DFT results

According to SG4, delta-Al₃Pd₂ has a ΔEf of -0.8 eV atom⁻¹.
According to HSE, Ti2GaO (R3m) has a ΔEf of -1.5 eV atom⁻¹.
At the r2SCAN+D3(BJ)-ATM+SOC level, In4Al3N7 (R3m) shows a ΔEf of -0.6 eV atom⁻¹.
According to GGA-PBEsol, Zn₂IrAl (I4̄m2) has a ΔEf of -0.4 eV atom⁻¹.
According to GGA-PBEsol, WTiBaO₆ (P312) has a ΔEf of -2.8 eV atom⁻¹.
At the HSE level, ScGe2SbSe5 (P3m1) (remark: doubtful: it includes the strain energy of another functional's geometry) shows a ΔEf of -0.6 eV atom⁻¹.
At the rVV10 level, HfNb2Au9 (P-3m1) (remark: doubtful: it includes the strain energy of another functional's geometry) shows a ΔEf of 0.1 eV atom⁻¹.
At the DFT-LDA level, Zn₂PSe₄ (I4̄2m) (remark: doubtful: it includes the strain energy of another functional's geometry) shows a ΔEf of -0.2 eV atom⁻¹.